Computed values

amorphous SiO2 with 4.1×10¹⁴ OH/cm², reaction O-H* + Ru(EtCp)2 → O-Ru(EtCp)* + EtCpH (Ru(EtCp)2 = bis(ethylcyclopentadienyl)ruthenium) at a full inhibitor layer of dichlorodimethylsilane (bound by SiMe2Cl2 + H* → SiC2H6Cl* + HCl; 2.8 per nm²), lateral cell area 1.45 nm², under 10 Pa of gas by transition-state theory on HSE06-D3(BJ)//r²SCAN+rVV10 (remark: not checked against measurements; one patch of a glass that a learned potential made; the slab has a lower form; with estimated vibrations) -> Arrhenius E_a of the reaction from the adsorbed state at 250 °C 2.59 eV, log k (base 10, k in s⁻¹) for the surface reaction from the adsorbed state at 250 °C -13.9, log10(k_rev/s⁻¹) at 250 °C 8.7, −k_B d ln k_des/d(1/T) of the gaseous product at 250 °C 0.64 eV, lg(k_des/s⁻¹) for gaseous product desorption, T = 250 °C 11.6, log10 of the reactive uptake coefficient at 250 °C -26.7
amorphous HfO2 with 6.7 OH per nm², reaction O-H* + Hf(NMe2)4 → O-Hf(NMe2)3* + HNMe2 (Hf(NMe2)4 = tetrakis(dimethylamido)hafnium) at a full inhibitor layer of (diethylamino)trimethylsilane (bound by SiMe3(NEt2) + H* → SiC3H9* + C4H11N; 2.5 per nm²), 1.19 nm² cell, gas at 10 Pa by transition-state theory on ωB97M-V//r²SCAN+rVV10 (remark: not checked against measurements; one patch of a glass that a learned potential made; the top may be a constrained point on the way into the layer; with estimated vibrations) -> Arrhenius E_a of the reaction from the adsorbed state at 250 °C 1.62 eV, log k (base 10, k in s⁻¹) for the surface reaction from the adsorbed state at 250 °C -5.7, log10 of the reactive uptake coefficient at 250 °C -16.1
amorphous Al2O3 with 7.2×10¹⁴ OH/cm², reaction PH2(tBu) → C4H10P* + H* (by P-H scission, with the H going to the surface's O; PH2(tBu) = (tert-butyl)phosphine), lateral cell area 1.11 nm², under 10 Pa of gas by transition-state theory on ωB97M-V//r²SCAN+rVV10 (remark: r2SCAN+rVV10 missed its lab check on sticking probabilities; a lower path may exist; one patch of a glass that a learned potential made; the slab has a lower form) -> Arrhenius E_a of the reaction from the adsorbed state at 250 °C 1.83 eV, log k (base 10, k in s⁻¹) for the surface reaction from the adsorbed state at 250 °C -4.5, log10(k_rev/s⁻¹) at 250 °C 7.2, log10(r_fwd / s⁻¹) per site at 250 °C, reverse reaction neglected -9.3
a-Si3N4 with an areal density of 4.3 per nm² for NH2 and 4.3 per nm² for NH, reaction [C2F3O2]* + Mo(CO)6 → [C2F3O2]Mo(CO)5* + CO at a full inhibitor layer of CF3COOH (bound by CF3COOH + NH2* → C2O2F3* + NH3; 3.4 per nm²), less one molecule per cell,, lateral cell area 1.16 nm², under 10 Pa of gas by transition-state theory on ωB97M-V//r²SCAN+rVV10 (remark: not checked against measurements; its edge-sharing tetrahedra may be unusually reactive; one patch of a glass that a learned potential made; the slab has a lower form; with estimated vibrations) -> Arrhenius E_a of the reaction from the adsorbed state at 250 °C 1.42 eV, log k (base 10, k in s⁻¹) for the surface reaction from the adsorbed state at 250 °C -0.8, log10(k_rev/s⁻¹) at 250 °C 7.7, −k_B d ln k_des/d(1/T) of the gaseous product at 250 °C 0.16 eV, lg(k_des/s⁻¹) for gaseous product desorption, T = 250 °C 12.9, log10 of the reactive uptake coefficient at 250 °C -11.4
bare Cu(111), reaction Hf(NMe2)4 → C8H23HfN4* + H* (by C-H scission; Hf(NMe2)4 = tetrakis(dimethylamido)hafnium) at a full inhibitor layer of pivalic acid (bound by tBuCOOH → C5H9O2* + ½ H2; 3.4 per nm²), 1.48 nm² cell, gas at 10 Pa by transition-state theory on rev-vdW-DF2//r²SCAN+rVV10 (remark: not checked against measurements; the inhibitors move aside, over an unknown barrier; with estimated vibrations) -> Arrhenius E_a of the reaction from the adsorbed state at 250 °C 1.84 eV, log k (base 10, k in s⁻¹) for the surface reaction from the adsorbed state at 250 °C -7.8, log10 of the reactive uptake coefficient at 250 °C -23.0
bare Ru(0001), reaction SiMe3(NMe2) → C5H14NSi* + H* (by C-H scission; SiMe3(NMe2) = (dimethylamino)trimethylsilane), 1.01 nm² cell, gas at 10 Pa by transition-state theory on optB88-vdW//r²SCAN+rVV10 (remark: r2SCAN+rVV10 missed its lab check on sticking probabilities) -> Arrhenius E_a of the reaction from the adsorbed state at 250 °C 0.35 eV, log k (base 10, k in s⁻¹) for the surface reaction from the adsorbed state at 250 °C 8.6, log10(k_rev/s⁻¹) at 250 °C 3.9, log10 of the reactive uptake coefficient at 250 °C -0.1
amorphous TiO2 with 4.1×10¹⁴ OH/cm², reaction OH* + Hacac → acac* + H2O (Hacac = acetylacetone (enol)), lateral cell area 1.46 nm², under 10 Pa of gas by transition-state theory on rev-vdW-DF2//r²SCAN+rVV10 (remark: this method missed its lab check on sticking probabilities; one patch of a glass that a learned potential made; with estimated vibrations) -> Arrhenius E_a of the reaction from the adsorbed state at 250 °C 0.05 eV, log k (base 10, k in s⁻¹) for the surface reaction from the adsorbed state at 250 °C 12.4, log10(k_rev/s⁻¹) at 250 °C 12.1, log10 of the reactive uptake coefficient at 250 °C -2.8
bare tungsten(110), reaction [C4H9O3P]H* + HfCp2Me2 → [C4H9O3P]Hf(C5H5)2Me* + CH4 (HfCp2Me2 = bis(cyclopentadienyl)dimethylhafnium) at a full inhibitor layer of butylphosphonic acid (bound by BuPO3H2 → PC4H10O3* + ½ H2; 5.4 per nm²), less one molecule per cell,, lateral cell area 1.48 nm², under 10 Pa of gas by transition-state theory on optB88-vdW//r²SCAN+rVV10 (remark: not checked against measurements; its electronic state is in doubt; the reference layer relaxed to a lower form; with estimated vibrations) -> Arrhenius E_a of the reaction from the adsorbed state at 250 °C 1.61 eV, log k (base 10, k in s⁻¹) for the surface reaction from the adsorbed state at 250 °C -5.5
hydroxylated monoclinic ZrO2(-111), with 4.5 bridging OH per nm², reaction O-H* + RuO4 → O-RuO3(OH)*, 1.33 nm² cell, gas at 10 Pa by transition-state theory on rev-vdW-DF2//r²SCAN+rVV10 (remark: this method missed its lab check on sticking probabilities; includes a rearrangement of the surface) -> Arrhenius E_a of the reaction from the adsorbed state at 250 °C 0.86 eV, log k (base 10, k in s⁻¹) for the surface reaction from the adsorbed state at 250 °C 5.0, log10(r_fwd / s⁻¹) per site at 250 °C, reverse reaction neglected 1.4
amorphous WO3 with 4.1 OH per nm² (a model of tungsten's native oxide), reaction O-H* + Ru(cymene)(chd) → O-Ru(chd)(cymene·H)* (Ru(cymene)(chd) = (1,3-cyclohexadiene)(p-cymene)ruthenium), 1.46 nm² cell, gas at 10 Pa by transition-state theory on HSE06-D3(BJ)//r²SCAN+rVV10 (remark: r2SCAN+rVV10 missed its lab check on sticking probabilities; a lower path may exist; an electron probably moves on adsorption; its electronic state is in doubt; one patch of a glass that a learned potential made; the adsorbed molecule is an ion) -> Arrhenius E_a of the reaction from the adsorbed state at 250 °C 1.89 eV, log k (base 10, k in s⁻¹) for the surface reaction from the adsorbed state at 250 °C -4.7, log10(r_fwd / s⁻¹) per site at 250 °C, reverse reaction neglected -8.5
bare TiN(100) surface, reaction Ru(chd)(CO)3 → Ru(chd)(CO)2* + CO* (Ru(chd)(CO)3 = tricarbonyl(1,3-cyclohexadiene)ruthenium) at a full inhibitor layer of acetylacetone (enol) (bound by Hacac → C5H7O2* + ½ H2; 3.4 per nm²), lateral cell area 1.78 nm², under 10 Pa of gas by transition-state theory on rev-vdW-DF2//r²SCAN+rVV10 (remark: not checked against measurements; from a constrained structure, not a true saddle; its electronic state is in doubt; with estimated vibrations) -> Arrhenius E_a of the reaction from the adsorbed state at 250 °C 3.45 eV, log k (base 10, k in s⁻¹) for the surface reaction from the adsorbed state at 250 °C -21.9
bare molybdenum(110), reaction Ru(EtCp)2 → C14H17Ru* + H* (by C-H scission; Ru(EtCp)2 = bis(ethylcyclopentadienyl)ruthenium) at a full inhibitor layer of butanal (bound by butanal → C4H7O* + ½ H2; 5.9 per nm²), lateral cell area 1.54 nm², under 10 Pa of gas by transition-state theory on rev-vdW-DF2//r²SCAN+rVV10 (remark: not checked against measurements; a higher saddle may lie on the way; the inhibitors move aside, over an unknown barrier; with estimated vibrations) -> Arrhenius E_a of the reaction from the adsorbed state at 250 °C 2.85 eV, log k (base 10, k in s⁻¹) for the surface reaction from the adsorbed state at 250 °C -14.6, log10(k_rev/s⁻¹) at 250 °C 7.6, log10 of the reactive uptake coefficient at 250 °C -28.7